When ZnK₂Ge₃ [P6/mmm, #191] is calculated with r²SCAN, the ΔEf is -0.20 eV/atom.
We ran r²SCAN on Ni₂CaP₂ [I4/mmm, #139] and found that its ΔEf is -0.93 eV/atom.
When CoNaKO₃ [I4mm, #107] is calculated with r2SCAN+U, the ΔEf is -1.27 eV/atom.
When Ru₇Sc₄Ge₂As₄ [Fmm2, #42] is calculated with r²SCAN, the ΔEf is -0.81 eV/atom.
When BaCsF₃ [P6₃/mmc, #194] is calculated with r²SCAN, the ΔEf is -3.47 eV/atom.
When ScCaTlF₆ [F4̄3m, #216] is calculated with r2SCAN0, the ΔEf is -3.82 eV/atom.
When GaVMn₂ [Fm3̄m, #225] is calculated with GGA-PBE, the ΔEf is -0.20 eV/atom.
When V₄ZrN₅ [R3̄m, #166] is calculated with GGA-PBE, the ΔEf is -1.06 eV/atom.
When HgCuLi₄O₄ [Pmm2, #25] is calculated with r²SCAN, the ΔEf is -1.40 eV/atom.
When ReW₃C₃ [P3m1, #156] is calculated with r2SCAN+rVV10, the ΔEf is -0.14 eV/atom.
When CrNiF₆ [R3̄, #148] is calculated with r²SCAN, the ΔEf is -2.58 eV/atom.
When GdScS3 [Pnma] is calculated with GGA-PBE, the ΔEf is -2.02 eV/atom.
We ran r2SCAN+rVV10 on B3 calcium monotelluride and found that its ΔEf is -1.60 eV/atom. In experiments on CaTe (NaCl type, Fm-3m), the formation enthalpy is -65 kcal/mol (298 K).
When Bi₂YLi₃ [P3̄m1, #164] is calculated with r²SCAN, the ΔEf is -0.81 eV/atom.
When Mn2AsF [P4/mmm] is calculated with r²SCAN, the ΔEf is -1.16 eV/atom.
When sodium lanthanum disulfide (NaLaS₂) [P3̄m1, #164] is calculated with r²SCAN, the ΔEf is -2.10 eV/atom.